Computed values

ZnTe (F-43m), B on Zn's site, charge +1 / r²SCAN / isotropic on-site force constant of B 7.7 eV/Å²